Calculated properties

amorphous InZnO_x (In/Zn = 5/1), O atom (bonded to 4 In; 2.13 Å from the defect) at an O vacancy (charge +2; the missing O was bonded to 4 In; nearest metals In at 2.3 Å, In at 2.7 Å, In at 2.7 Å, In at 2.9 Å and In at 3.5 Å)
functional: r2SCAN
remark: such values missed their lab check; a learned potential made the glass; includes a lasting rearrangement of the glass
oxygen-17 quadrupolar coupling C_Q: 2.45 MHz
electric-field-gradient (EFG) asymmetry η: 0.33

F occupying the oxygen site in amorphous 1:4:1 In-Ga-Zn oxide, at an O site originally bonded to Ga at 1.87 Å, Ga at 2.10 Å, In at 2.18 Å
functional: DD-PBE0
remark: a learned potential made the glass; not checked against measurements; one site in one model
Fermi level, counted upwards from the conduction band minimum, at which the ion takes two electrons and parts into a neutral O vacancy and a distant ion (charge +1): 0.53 eV

monoclinic P21/c HfO₂ with 12.5% cation-site Ho doping and 3.12% of O sites vacant for charge compensation, stress-free, one quasi-random Hf28Ho4O62 cell
functional: PBEsol
remark: not checked against measurements
shortest pseudocubic lattice parameter: 5.145 angstrom
intermediate edge length of the pseudocubic cell: 5.195 angstrom
longest pseudocubic lattice parameter: 5.302 angstrom

GeSe₂ in the amorphous state, reaction Ge-Se + H2S → Ge-SH + H-Se of one molecule with one Ge-Se bond, at one 2.39 Å bond picked as typical, with the attacked Ge bonded to 4 Se, and the leaving Se to 2 Ge at an angle of 80° to the bond
functional: transition-state theory on r2SCAN+rVV10
remark: not checked against measurements; a learned potential made the glass; may be several orders of magnitude too high; no tunnelling or back reaction
log₁₀ k (k in s⁻¹, from the reactant complex, 25 °C): -0.1
base-10 logarithm of the per-bond reaction rate in s⁻¹ under equilibrium with the gas phase (p = 1 bar, T = 25 °C): -15.7

gas-phase dissociative electron attachment e⁻ + V(O)Et3 → V(O)Et2⁻ (rearranged) + C2H5
functional: PBE0-D3(BJ)//ωB97X-D3(BJ)
remark: not checked against measurements
thermodynamic threshold (T = 0 K): 0.79 eV

ordered Hf₀.₅Zr₀.₅O₂ (Pc), defect pair of W replacing Hf and the H interstitial, net spin 1 μB at charge +2 and 2 μB at charge +1, in a metastable form at charge +2
functional: r2SCAN
remark: the pair isn't bound at some charges; the host also self-traps holes; such energies were too low in their lab check
vertical emission energy for radiative capture of a hole by the defect in charge state +1: 1.58 eV
E_opt (vertical), hole photoionization to the valence band from charge +2: 3.20 eV

gas-phase proton-transfer ligand exchange between NiCl₂ and (CH₃)₂NNH₂ forming Ni(CH₃N(CH₃)NH)Cl + HCl
functional: PW6B95-D3(BJ)//ωB97X-D3(BJ)
remark: the same calculation in ωB97M-V missed its lab check on transition metals' reaction enthalpies; a ground state's spin is unsure
Δ_rH(298 K): 39.2 kJ/mol

SiGe (F-43m) with V on 6.25% of the Si sites (1.5×10²¹ cm⁻³), ordered alloy, periodic array of neutral dopants, at the undoped r2SCAN lattice, no spin-orbit coupling
functional: LAK on r2SCAN geometries
remark: not checked against measurements
⟨E⟩ of the spin-majority V d level in the valence band w.r.t. the valence band top: -0.70 eV
bottom of the majority-spin V d level in the valence band (above the valence band edge): -1.71 eV
upper edge of the V d states within the valence band in the majority-spin channel, referred to the VBM: -0.27 eV
V d level filling (majority spin, valence band): 100 %
share on V of the majority-spin V d level in the valence band: 54 %

O vacancy close to the SiO₂/Al₀.₂₅Ga₀.₇₅N interface for the two polar orientations of Al₀.₂₅Ga₀.₇₅N, 1.4 Å into the amorphous SiO2 from interface 1, the metal face, (0001), of Al0.25Ga0.75N against SiO2, at a site bonded to 1 Ga + 2 Si
functional: HISS
remark: one site in one model; includes a wider rearrangement of the stack; not converged with the cell's size; the same calculation in HSE06 missed its lab check
disproportionation energy U_eff for 2 D^q → D^(q+1) + D^(q−1), q = -1: -0.77 eV

α-cristobalite SiO₂(101) with a single-silanol density of 4.9 nm⁻², reaction O-H* + W(NtBu)2(NMe2)2 → O-W(NtBu)(NHtBu)(NMe2)2* (addition across a double bond), 1.63 nm² cell
functional: r2SCAN+rVV10
final length of the H-N bond formed in the reaction: 1.02 angstrom
final length of the W-O bond formed in the reaction: 2.08 angstrom

monoclinic hafnium oxide (P2₁/c), N replacing O, threefold O site, charge +4, 1 unpaired electron, N relaxed off the site, like an interstitial beside a vacancy, no free-carrier scattering, 1e20 defects/cm³
functional: PBEsol (partly with r2SCAN force constants) + T-matrix and Boltzmann transport
remark: the same calculation in r2SCAN missed its lab check on dopants that give free carriers; leaves out scattering by the defect's spin or reorientation; the host's anharmonic force constants fit less well than usual
mode-averaged phonon scattering rate at 1.5 THz due solely to defect-induced mass disorder: 0.00016 ns⁻¹
mode-averaged phonon scattering rate at 2 THz due solely to defect-induced mass disorder: 0.00048 ns⁻¹
mode-averaged phonon scattering rate at 3 THz due solely to defect-induced mass disorder: 0.0029 ns⁻¹
mode-averaged phonon scattering rate at 4 THz due solely to defect-induced mass disorder: 0.019 ns⁻¹
mode-averaged phonon scattering rate at 6 THz due solely to defect-induced mass disorder: 0.31 ns⁻¹
mode-averaged phonon scattering rate at 8 THz due solely to defect-induced mass disorder: 5.7 ns⁻¹

1.5% biaxially compressed SiO₂/Si(001), O atom (bonded to 2 Si at 1.64 to 1.68 Å with an angle of 135°; 3.0 Å from the defect's centre; 0.4 Å into the Si from the interface) at a Si vacancy (charge -1; spin moment 1 μB; 2.1 Å into the Si from the interface) in a stack
functional: PBEsol ΔSCF on HSE06 geometries
remark: atoms' shifts narrowly missed their lab check; one small model of the interface; the mean of any spin-split line
O 1s chemical shift relative to the same atom in the absence of the defect: -0.67 eV

amorphous InZnO_x (In/Zn = 2/1), In atom (bonded to 6 O; 3.78 Å from the defect) at interstitial H (charge -1; as a hydroxyl; nearest metals In at 2.6 Å, In at 2.8 Å, In at 2.8 Å, In at 2.8 Å and In at 3.2 Å)
functional: HSE06 on r2SCAN geometries
remark: such values missed their lab check, which had only other elements; a learned potential made the glass; it may ionize in a larger cell; metals trap two of the electrons, and in HSE06 such forms are almost never as stable as charge +1; includes a lasting rearrangement of the glass
¹¹⁵In NQCC (C_Q): 160 MHz

O absorbed interstitially just under the (100) surface of Cu, the most weakly bound atom of an adsorbed layer of 5.1 O atoms/nm² (3 per cell), with the others left on the surface, most stable site 2.15 to 4.3 Å deep
functional: rev-vdW-DF2
vertical offset of O above the highest atoms of the clean substrate: -3.42 angstrom
d_min(O–Cu): 1.97 angstrom
shortest distance from this oxygen atom to another oxygen atom of the layer: 5.12 angstrom
O Bader charge: -1.08 e

bare MgO(100), surface Mg atom (bonded to 5 O, and to O of the adsorbate; 0.1 Å above the adsorbate-free surface's top heavy atom) beside intact adsorbed AlMe2(OiPr), coverage 0.71 per nm²
functional: r2SCAN ΔSCF on r2SCAN+rVV10 geometries
remark: its lab check passed, but had no case like this
Mg 2p3/2 CLS relative to the substrate component: 0.38 eV
initial-state Mg 2p3/2 chemical shift referenced to the substrate signal: 0.21 eV
ΔBE_final(Mg 2p3/2) vs. substrate peak: 0.17 eV

amorphous multicomponent oxide with In, Ga and Zn cations in a mole ratio of 2:3:1, Ga atom (bonded to 4 O; 3.89 Å from the defect) at an O vacancy holding one H (charge +1; as H on metal; the missing O was bonded to 2 In and 1 Ga; nearest metals Ga at 1.9 Å, In at 1.9 Å, In at 2.5 Å, Ga at 2.9 Å and Zn at 3.0 Å)
functional: r2SCAN
remark: not checked against measurements; a learned potential made the glass; without the cell's charged background, about 0.2 eV higher per unit of positive charge; with the core hole its sign may differ
initial-state Ga 1s core-level shift (CLS) from the mean Ga binding energy in the defect-free film: -0.52 eV
initial-state contribution to the Ga 1s binding energy shift, referenced to the same atom with no defect present: -0.01 eV

InGaZnO4 (P2/m), N on O's site next to Zn on Ga's site, with its cations ordered, on the O site with 2 Ga + 2 Zn neighbours at a mean 2.03 Å, net spin 1 μB at charge -1 and 0 μB at charge -2
functional: HSE06
remark: the pair isn't bound at some charges
(−2/−1) charge transition level above the VBM: 2.64 eV
(−2/−1) charge transition level below the CBM: 0.38 eV

hydroxylated (010) surface of β-Ga₂O₃ with OH densities of 5.8 nm⁻² (terminal) and 5.8 nm⁻² (bridging), surface O atom (bonded to 2 H and Ga; donating 2 H bonds to O; 0.1 Å below the adsorbate-free surface's top heavy atom) beside reacted MoF6 (split into F5MoO (with O from the slab, on Ga) and F (on Ga)), coverage 0.73 per nm²
functional: r2SCAN ΔSCF on r2SCAN+rVV10 geometries
remark: its lab check passed, but had no case like this; other products may be lower
BE(O 1s) relative to E_vac of the surface prior to adsorption (single-line experimental calibration): 538.00 eV
O 1s CLS relative to the substrate component: 2.26 eV
initial-state O 1s chemical shift referenced to the substrate signal: 1.09 eV
ΔBE_final(O 1s) vs. substrate peak: 1.17 eV

the reaction (CH3)3CNH2* → CH3C(CH2)(CH3)NH2* + H* on Mo(110) precovered with 1.7 PhEt per nm², 1.75 nm² cell, PhEt: ethylbenzene
functional: rev-vdW-DF2
remark: the layer rearranges into a higher form than its reference, and a lower one may exist; the search may have missed a lower arrangement of the layer
carbon-hydrogen distance in the activated complex (bond being broken): 1.52 angstrom
absolute value of the transition-state imaginary frequency, frozen slab: 1040 cm^-1
transition-state net Bader charge of the adsorbate: -0.38 e
change in forward activation energy on including zero-point energy: -0.17 eV

Ag-for-W substitution in amorphous W₃₉Si₂₃N₃₈, mean over sites
functional: RPBE on r2SCAN geometries
remark: not checked against measurements; a learned potential made the glass; sites were chosen for an easy hop of the host's atom
migration energy for exchange with a neighbouring W vacancy: 1.04 eV

rhodium (Fm3̄m), foreign Ru atom on the (111) crystal face, unreconstructed, with the B step (close-packed, with a triangular microfacet), on the vicinal (332) surface with terraces 12.3 Å wide, one Ru per 8.0 Å of step, with Ru attached to the step as an adatom
functional: LDA on rescaled PBEsol geometries
local magnetic moment on Ru: 0.0 μB

rutile germanium dioxide (P4₂/mnm), defect pair of As replacing Ge and Si replacing Ge, charge 0, spin 1/2, about C2v symmetry, nucleus: Si with 6 O at 1.78 to 1.86 Å, part of the defect, 2.86 Å from the atom with the most spin
functional: DD-PBE0 on HSE06 geometries
remark: this charge is never the stable one
local spin population from Voronoi analysis: 0.005 electrons

reaction MeCpH* → (MeCp)* + H* on Si-terminated HfSi(210) (axes b < c < a), MeCpH: 1-methylcyclopentadiene
functional: rev-vdW-DF2
remark: the saddle is mainly another motion than the bond's breaking
carbon-hydrogen distance in the activated complex (bond being broken): 1.14 angstrom
absolute value of the transition-state imaginary frequency, frozen slab: 180 cm^-1
transition-state net Bader charge of the adsorbate: -0.33 e
change in forward activation energy on including zero-point energy: -0.02 eV

HfSiO4 (I41/amd), N on O's site next to Si on Hf's site, charge -2, spin 1/2, about C1 symmetry, nucleus: O with 2 Si at 1.64 to 1.77 Å and 1 Hf at 2.31 Å, 1.77 Å from the atom with the most spin
functional: DD-PBE0 on HSE06 geometries
isotropic ¹⁷O HFCC: -84.7 MHz
anisotropic ¹⁷O hyperfine coupling constant b (A∥ = a + 2b): -7.42 MHz
¹⁷O quadrupole coupling constant: -4.56 MHz
local spin population from Voronoi analysis: 0.051 electrons